Computed values

According to r²SCAN+U, Ga₂In₂FeZnO₇N [P3m1] has a B_0 of 185 GPa.

At the PET-MAD, harmonic, on a structure that the potential relaxed and DFT didn't level, In₂GeSe₅ [Cmc2₁] shows a lowest Γ-point optical phonon frequency from a machine-learned potential (negative if imaginary) of 35 cm^-1, a MLIP highest zone-center phonon frequency without the non-analytical correction of 290 cm^-1, a minimum phonon frequency over cell-doubling q-points with a machine-learned interatomic potential (negative values denote imaginary frequencies) of 14 cm^-1, a frequency of the most unstable phonon mode with a machine-learned interatomic potential (negative, or 0 if all modes are stable) of 0 cm^-1, a phonon ω_max (MLIP) of 294 cm^-1 and an average phonon frequency from a machine-learning interatomic potential of 139 cm^-1.

At the GGA-PBEsol level, Al₅Au₂Mg₃ [C2/c] shows a ρ of 5.42 g/cc and a N(E_F) of 0.06 per eV per atom.

According to r²SCAN, Sr2SbF [P42/mmc] has an average volume per atom of 30.5 Å3/atom.

According to r²SCAN, GaSi₃N₅ [Pna2₁] has a magnetic moment of 0.00 μB per atom.

At the r²SCAN level, NbHf₂Co₂N₅ [P2₁/m] shows an average volume per atom of 10.7 Å3/atom.

At the r²SCAN+U level, RhAlGaFeO₆ [R3] shows a rigidity modulus of 95 GPa and a Young's modulus (Y) of 250 GPa.

According to r²SCAN+rVV10, Mg4SnO5 [R-3m] has a ρ of 4.56 g/cc, an energy above the lowest-energy combination of other phases of 299 meV/atom, an energy of cohesion of 4.91 eV per atom and a N(E_F) of 0.00 per eV per atom.

At the r²SCAN level, Ge₃SiTe₅ [P3̄] shows an average volume per atom of 29.8 Å3/atom.

At the r²SCAN level, Be₄ScC₂N(111) [P2₁/m] shows a surface energy per unit area of 1.36 J/m2.

According to r²SCAN, ReMnGe2 [P63/mmc] has a formation enthalpy of 0.07 eV per atom.

At the r²SCAN+rVV10 level, ScMgCl₄ [P2/m] shows a theoretical E_gap of 0.90 eV.